First-principles data

When BaBeSn3 (Pm-3m) is calculated with r2SCAN, from the optical spectrum, the plasma energy of the free electrons is 6.36 eV.

When NaAsSe2 (Cc) is calculated with r²SCAN (remark: without LO-TO splitting), the top optical phonon is 285 cm-1.

We ran r²SCAN on BaBiO2Cl (Cmcm) and found that its density is 6.22 g/cm³, its energy above competing phases is -58 meV/atom and its cohesive energy is 4.50 eV/atom.

When Sb(TeO3)Br (P3m1) is calculated with HSE, the theoretical least direct gap is 3.01 eV and the theoretical band gap with spin-orbit coupling is 2.84 eV.

We ran r2SCAN+rVV10 on LiClO2 (P42/ncm) and found that its density is 2.26 g/cm³, its energy above competing phases is 251 meV/atom and its cohesive energy is 3.00 eV/atom.

We ran LDA on tin sesquioxide (Pmn2_1) and found that its static permittivity is 12.7.

When RaSrSb (I4/mmm) is calculated with r2SCAN with spin-orbit coupling, the band gap by r2SCAN with spin-orbit coupling is 0.00 eV.

When Y2Ni2In (Cmmm) is calculated with r²SCAN, the density is 6.70 g/cm³, the energy above competing phases is -37 meV/atom, the cohesive energy is 4.53 eV/atom and the states at Fermi level is 0.53 per eV per atom.

When Ir2CoAl (Fm-3m) is calculated with r²SCAN, the largest atomic moment is 2.14 μB, the magnetisation is 0.60 T, the size of the spin polarisation at Fermi level is 72 % and the lead of parallel spins over the best other order is 66.2 meV per magnetic atom.

When BaCrTe2 (Cmcm) is calculated with r2SCAN+rVV10, the theoretical band gap is 1.24 eV.

We ran r2SCAN+rVV10 on La2MgGe2 (P4/mbm) and found that its spin polarisation of the current, negative for the minority spin is 0.0 %, its root-mean-square Fermi velocity is 3.83 10⁵ m/s, its lowest plasma frequency of any direction is 2.16 eV, its resistivity times mean free path is 38.6 10⁻¹⁶ Ω m², its resistivity times mean free path, along the best axis is 35.5 10⁻¹⁶ Ω m² and its resistivity times mean free path, along the worst axis is 40.4 10⁻¹⁶ Ω m².

We ran Boltzmann equation in PET-MAD (on a structure that the potential relaxed and DFT didn't) on Na2TiN2 (C2/c) (temperature: 300) and found that its free path beyond which half of the heat is carried at 300 K by the Boltzmann equation in a learned potential is 8.0 nm.